GGA-PBEsol gives V3Se4 (C2/m) a formation energy per atom of -0.78 eV per atom.
BLYP predicts that a neutral F interstitial defect in In₈PAs₆Sb (Pmm2, orthorhombic) (32-atom cell, from the pure elements) (remark: doubtful: it includes the strain energy of another functional's geometry) has an E_form of -2.02 eV.
HSE06 hybrid DFT gives a (112̄0) slab of Ta₃AsP₂ (P6̄m2, hexagonal) (6.6 Å film) a calculated VBM–CBM gap of 0.22 eV.
r2SCAN+SOC predicts that CuRhYLa (F4̄3m, cubic) has a DOS near E_F (about ±0.2 eV) of 0.632 states/eV per atom and an average electron speed at the Fermi level of 5.528 10⁵ m/s.
GGA-PBEsol predicts that a neutral Na-site vacancy in CuNa₂As (Cmcm, orthorhombic) (32-atom cell, from the pure elements) has an E_form of 1.54 eV.
PBEsol+DMFT predicts that a (101̄0) slab of Co₃FeY₂ (P6₃/mmc, hexagonal) (4.4 Å film) has a calculated VBM–CBM gap of 0.00 eV.
GGA-PBEsol predicts that a neutral Cd-site vacancy in CdLi₂Ge (Fm3̄m, cubic) (32-atom cell, from the pure elements) (remark: doubtful) has an E_form of 0.46 eV.
HSE06 hybrid DFT gives Zn₆S₂Se₃Te (P4̄m2, tetragonal) a calculated max. energy gap near E_F of 2.125 eV and a calculated occupied-unoccupied gap of 2.125 eV.
HSE06 hybrid DFT predicts that a Rh-on-Mg substitution in antifluorite Mg₂C (3.85% Rh) (remark: doubtful: the cell's symmetry or starting geometry may have kept it from a lower structure) has a calculated max. energy gap near E_F of 0.765 eV, a calculated occupied-unoccupied gap of 0.765 eV, a net spin magnetic moment per cell of 3 Bohr magnetons and a largest atomic spin magnetic moment of 1.412 Bohr magnetons.
GGA-PBEsol predicts that Cs2Sr4BiSbO10 (C2/m) has an isotropic aggregate V_P of 5.050 km s⁻¹, a polycrystalline transverse sound velocity of 2.820 km s⁻¹ and a Debye temperature (elastic) of 364.1 K.
GGA-PBEsol predicts that a Ru-on-Cu substitution in orthorhombic Cu₂GeSe₃ (1 in 10) (remark: doubtful: it relaxed to a cell whose proportions differ from the given one's by over 8%) has an energy of substitution of 1.60 eV.
SevenNet-0 (machine-learned potential) gives a neutral Pb-site vacancy in RuHfPb₂O₆ (I4/m, tetragonal) (30-atom cell, from the pure elements) an E_form of 0.98 eV.
B3PW91 predicts that Ge (P3̄m1, trigonal) has a calculated max. energy gap near E_F of 0.265 eV and a calculated occupied-unoccupied gap of 0.265 eV.
DFT-LDA gives a (100) slab of AgTi₂ (I4/mmm, tetragonal) (7.3 Å film) a DOS near E_F (about ±0.2 eV) of 1.445 states/eV per atom.
HSE06 hybrid DFT gives a (010) slab of Pb₃S₂Se (P2₁/m, monoclinic) (6.3 Å film) a valence band maximum below the vacuum level of 4.86 eV.
SCAN gives a (112̄0) slab of SnAgSc (P6̄m2, hexagonal) (9.3 Å film) (remark: doubtful: it includes the strain energy of another functional's geometry) a γ_surf of 1.20 J/m2.
r2SCAN meta-GGA predicts that RuLa₂Ca (C2/m, monoclinic) has a cell length a of 12.96 angstrom, a b-axis length of 3.981 angstrom and a c-axis lattice parameter of 10.01 angstrom.
PET-OMat-S (machine-learned potential) predicts that AuSn₃Nb₈C₄ (Imm2, orthorhombic) has an incompressibility of 164 GPa.
r2SCAN meta-GGA gives Fe substituting for Mn in Mn4Al13Si4 (I-4m2) (1 in 8) (remark: doubtful) an energy of substitution of 0.03 eV.
DFT-LDA gives a neutral Al-on-Ti antisite defect in Al₇Ti (Fm3̄m, cubic) (32-atom cell, Al-rich) (remark: doubtful: it includes the strain energy of another functional's geometry) an E_form of 0.10 eV.
GGA-PBEsol gives a neutral Si vacancy (site 2 of 4) in TiSi2C3 (Cm) (48-atom cell) (remark: doubtful) a calculated max. energy gap near E_F of 0.370 eV.
DFT-LDA gives a Co-on-Zn substitution (site 2 of 5) in ZnS (Cm, monoclinic) (1 in 15) a net spin magnetic moment per cell of 3 Bohr magnetons and a largest atomic spin magnetic moment of 2.340 Bohr magnetons.
r2SCAN-L predicts that Rh₇PdMo (Imm2, orthorhombic) (remark: doubtful: it includes the strain energy of another functional's geometry) has a formation energy per atom of -0.10 eV per atom.
r2SCAN meta-GGA gives Cu₉Ti (C2/m, monoclinic) a DOS near E_F (about ±0.4 eV) of 0.402 states/eV per atom.